Calculated properties

HfZrAuAg intermetallic (space group P4mm), (110) surface, 7.3 Å film by DFT-HSE06 -> calculated energy band gap 0.00 eV
Hf2RuAu6 (space group C2/m), (100) surface, 12.0 Å film by HLE17 -> density of states within about 0.2 eV of the Fermi energy 0.460 states/eV per atom
barium arsenide Ba2As (space group I4/mmm) by HSEsol -> density of states within about 0.2 eV of the Fermi energy 0.463 states/eV per atom
V6Ir3Rh intermetallic (space group Amm2) by DFT-PBEsol -> ΔHf -0.28 eV/atom
distrontium cuprate (space group Immm), Hf_Cu center, 1 in 5 by DFT-HSE06 -> density of states within about 0.4 eV of the Fermi energy 0.201 states/eV per atom
Pb6SSe3Te2 (space group P4mm), neutral S-on-Se antisite (site 3 of 3), 24-atom cell by DFT-PBEsol -> calculated largest Eg near the Fermi energy 0.228 eV, calculated energy gap between occupied and unoccupied states 0.228 eV
rhodium silicide Rh2Si (space group Pnma) by DFT-r2SCAN -> density of states within about 0.4 eV of the Fermi energy 0.637 states/eV per atom
Pb3SnTe2Se2 (space group C2/m) by GW (G0W0@r²SCAN) -> calculated energy band gap 0.51 eV
Ga3Al3Sb2PAs3 (space group Cm) by DFT-PBEsol -> atomic volume 24.2 Å^3/atom
ZrCu2Ga intermetallic (space group Fm-3m), Al_Ga center, 1 in 8 by DFT-r2SCAN -> density of states within about 0.4 eV of the Fermi energy 0.285 states/eV per atom
Pt8PdAl2 (space group P-1) by HSEsol -> density of states within about 0.4 eV of the Fermi energy 0.505 states/eV per atom
niobium indium gallium carbide Nb4InGaC2 (space group P-6m2), Vac_In^{×} center, 32-atom cell by DFT-r2SCAN -> density of states within about 0.4 eV of the Fermi energy 0.440 states/eV per atom
Zn2GeSiN4 (space group Pm), neutral Zn vacancy (3-fold site), 32-atom cell by CAM-B3LYP -> calculated largest Eg near the Fermi energy 2.865 eV, calculated energy gap between occupied and unoccupied states 2.148 eV
strontium orthostannate (space group Cmce), Fe_Sn center, 1 in 4 by DFT-r2SCAN -> net spin magnetisation per cell 4 μ_B, largest on-site spin moment 3.310 μ_B
hafnium zirconium nitride HfZr3N4 (space group P-6m2), Pb_Hf center, 1 in 4 by r²SCAN+SOC -> density of states within about 0.4 eV of the Fermi energy 0.264 states/eV per atom
MoCuAl4 intermetallic (space group I4/mmm), Vac_Cu^{×} center, 24-atom cell by r²SCAN+D3(BJ) -> density of states within about 0.4 eV of the Fermi energy 0.163 states/eV per atom
barium vanadium nitride Ba2VN3 (space group Cmcm), C_N center (6-fold site), 1 in 18 by DFT-HSE06 (remark: doubtful: it includes the strain energy of another functional's geometry) -> energy of substitution 3.16 eV
Pb6S2SeTe3 (space group C2) by DFT-PBEsol -> calculated largest Eg near the Fermi energy 0.292 eV, calculated energy gap between occupied and unoccupied states 0.292 eV
SnS2 (space group R-3m), Hf substituting for Sn (site 2 of 2), 1 in 12 by RS-DDH -> calculated largest Eg near the Fermi energy 1.745 eV, calculated energy gap between occupied and unoccupied states 1.745 eV [lab value: undoped SnS2 (CdI2 type, berndtite, P-3m1): band gap = 2.2 eV]
CaH4O2BrCl (space group Cm) by MN15-L (remark: doubtful) -> direction-averaged hole mass mh (harmonic mean) 1.882 m_e
MnRu2As (space group Fm-3m), (110) surface, 6.3 Å film by DFT-r2SCAN -> density of states within about 0.2 eV of the Fermi energy 0.690 states/eV per atom, DOS spin polarization near EF 22.33 %, largest on-site spin moment 3.930 μ_B
TaIr intermetallic (space group Pmma), (001) surface, 14.4 Å film by DFT-r2SCAN -> average distance from each atom to its closest neighbor 2.713 Å, extent of the slab's atomic coordinates along the surface normal 13.45 Å, smallest interatomic separation 2.675 Å
CoSb2O3Br2 (space group P-1), two-dimensional crystal, 1 layer by r²SCAN+rVV10 (remark: not the ground state) -> direction-averaged hole mass mh (harmonic mean) 1.421 m_e, largest on-site spin moment 2.541 μ_B
K2CdO2 (space group Pbcn), (010) surface, 6.1 Å film by HISS (remark: doubtful: the cells may differ in a second way, such as a distortion that only some of them made, so their differences needn't come from the stated change) -> ionization potential 3.62 eV